Simulation summary

HSE06 run on orthorhombic Mg₃Zr₂Ga₃ [Pmmm], neutral point defect V_Zr, 32-atom supercell, referenced to the pure elements (remark: doubtful: it includes the strain energy of another functional's geometry) finished: defect formation enthalpy ΔHf = 2.17 eV
SOGGA run on La2PtPdP2 [P-6m2], neutral Ar interstitial, 24-atom cell, from the pure elements (remark: doubtful: it includes the strain energy of another functional's geometry) finished: defect formation enthalpy ΔHf = 4.60 eV
LDA run on Sc4InAlN6 [P2/m], neutral N vacancy (site 2 of 4), 24-atom cell, from the pure elements (remark: doubtful: it includes the strain energy of another functional's geometry) finished: defect formation enthalpy ΔHf = 3.03 eV
r2SCAN run on rhombohedral RuAgBi₂O₆ [R3], neutral point defect V_Bi (site 2 of 2), 30-atom supercell, referenced to the pure elements finished: defect formation enthalpy ΔHf = 3.98 eV
r2SCAN run on monoclinic Ag₂TeS₂Se [Cc], neutral point defect V_Ag (next to 3 S and 1 Se), 48-atom supercell, referenced to the pure elements finished: defect formation enthalpy ΔHf = 1.08 eV
HSE06 run on TaTi3C4 [Cmmm], neutral C interstitial, 32-atom cell, from the pure elements (remark: doubtful: it includes the strain energy of another functional's geometry) finished: defect formation enthalpy ΔHf = 4.36 eV
PBEsol run on hexagonal Ca₃ZnAl₃Ge₂ [P-62m], neutral point defect Zn_Ge, 27-atom supercell, referenced to the pure elements finished: defect formation enthalpy ΔHf = 1.05 eV
r2SCAN run on trigonal In₂Al₄N₅As [P3m1], neutral point defect V_In (site 1 of 2), 48-atom supercell, referenced to the pure elements (remark: doubtful) finished: defect formation enthalpy ΔHf = 3.55 eV
HSE06 run on cubic RuSn [Pm-3m], neutral point defect V_Ru, Sn-rich environment, 32 atoms per supercell (remark: doubtful: it includes the strain energy of another functional's geometry) finished: defect formation enthalpy ΔHf = 0.49 eV
optPBE-vdW run on cubic HfTaAl₄ [F-43m], neutral point defect Al_Hf, 48-atom supercell, referenced to the pure elements finished: defect formation enthalpy ΔHf = 1.56 eV
PBEsol run on Cr5Ir [P4/mmm], neutral Cr vacancy (13-fold site), 24-atom cell, Cr-rich finished: defect formation enthalpy ΔHf = 1.34 eV
MACE-MPA-0 (machine-learned potential) run on tetragonal GdPd₂O₄ [I4₁/a], neutral point defect V_Gd, 28-atom supercell, referenced to the pure elements finished: defect formation enthalpy ΔHf = 11.23 eV
MS0 run on CrAsSe [Pca21], neutral Cr-on-Se antisite, 24-atom cell, from the pure elements (remark: doubtful: it includes the strain energy of another functional's geometry) finished: defect formation enthalpy ΔHf = 5.40 eV
vdW-DF2 run on tetragonal Ti₂VCN₂ [I4mm], neutral point defect Vac_N (next to 5 Ti and 1 V), 30-atom supercell, referenced to the pure elements finished: defect formation enthalpy ΔHf = 2.30 eV
r2SCAN+SOC run on tetragonal MgLa₄Zn [P4/mmm], neutral point defect V_Mg, 24-atom supercell, referenced to the pure elements (remark: doubtful: it includes the strain energy of another functional's geometry) finished: defect formation enthalpy ΔHf = 1.11 eV
rVV10 run on monoclinic PtSTe [C2/m], neutral point defect V_Pt, 36-atom supercell, referenced to the pure elements finished: defect formation enthalpy ΔHf = 2.19 eV
HSE06 run on bismuth telluride (Bi₂Te₃), neutral point defect V_Bi (6-fold site) in a sheet, Bi-rich environment, 30 atoms per supercell (remark: doubtful: it includes the strain energy of another functional's geometry) finished: defect formation enthalpy ΔHf = 2.43 eV
TM run on rhombohedral CsLaTe₂ [R-3m], neutral point defect V_Te, 28-atom supercell, referenced to the pure elements (remark: doubtful: it includes the strain energy of another functional's geometry) finished: defect formation enthalpy ΔHf = 4.04 eV
PBEsol run on tetragonal YAlSi [I4₁md], neutral point defect V_Y, 30-atom supercell, referenced to the pure elements finished: defect formation enthalpy ΔHf = 3.54 eV
PBEsol run on monoclinic MgCd₄HgTe₆ [Cm], neutral point defect V_Te (site 6 of 6), 36-atom supercell, referenced to the pure elements finished: defect formation enthalpy ΔHf = 1.98 eV
r2SCAN run on hexagonal YRu₆P₄ [P-6m2], neutral point defect P_Ru (11-fold site), 33-atom supercell, referenced to the pure elements finished: defect formation enthalpy ΔHf = 1.72 eV
PBEsol run on tetragonal MnRh₂In [P4/mmm], neutral point defect In_Rh, (001) biaxial strain ε = -1%, 32-atom cell, relative to the pure elements finished: defect formation enthalpy ΔHf = 1.44 eV
PBEsol run on trigonal InGa₂Al₃P₆ [P3m1], neutral point defect V_P (next to 3 Al and 1 Ga), 48-atom supercell, referenced to the pure elements finished: defect formation enthalpy ΔHf = 3.80 eV
SCAN+rVV10 run on monoclinic MgTiTa₂O₈ [C2], neutral point defect Ti_Ta (8-fold site), 24-atom supercell, referenced to the pure elements (remark: doubtful: it includes the strain energy of another functional's geometry) finished: defect formation enthalpy ΔHf = 2.24 eV
TM run on rhombohedral Hf₆NbC₇ [R-3m], neutral point defect Nᵢ, 42-atom supercell, referenced to the pure elements (remark: doubtful: it includes the strain energy of another functional's geometry) finished: defect formation enthalpy ΔHf = 2.73 eV
PBEsol run on rhombohedral In₇AlP₆As₂ [R3m], neutral point defect V_P (site 6 of 6), 48-atom supercell, referenced to the pure elements (remark: doubtful) finished: defect formation enthalpy ΔHf = 2.27 eV
LDA run on Na2AgTlF6 [R3], neutral Tl vacancy, 40-atom cell, from the pure elements (remark: doubtful: it includes the strain energy of another functional's geometry) finished: defect formation enthalpy ΔHf = 3.83 eV
HSE06 run on monoclinic ScIn₄AlN₆ [C2], neutral point defect V_N (next to 1 Al and 3 In), 36-atom supercell, referenced to the pure elements (remark: doubtful: it includes the strain energy of another functional's geometry) finished: defect formation enthalpy ΔHf = 2.38 eV
LDA run on RhPoBr, neutral point defect V_Br in a sheet, 36-atom supercell, referenced to the pure elements (remark: doubtful: it includes the strain energy of another functional's geometry) finished: defect formation enthalpy ΔHf = 2.88 eV
HSE06 run on hexagonal Y₃PtAl₃Ge₂ [P-62m], neutral point defect Al_Ge, 27-atom supercell, referenced to the pure elements (remark: doubtful: it includes the strain energy of another functional's geometry) finished: defect formation enthalpy ΔHf = 0.62 eV
SevenNet-l3i5 (machine-learned potential) run on monoclinic PtNb₂Se₆ [C2/m], neutral point defect V_Se (site 3 of 3), 27-atom supercell, referenced to the pure elements (remark: doubtful: it includes the strain energy of another functional's geometry) finished: defect formation enthalpy ΔHf = 1.25 eV
BEEF-vdW run on rhombohedral TaNbW₂C₃ [R3m], neutral point defect V_W (3-fold site), 28-atom supercell, referenced to the pure elements (remark: doubtful: it includes the strain energy of another functional's geometry) finished: defect formation enthalpy ΔHf = 2.05 eV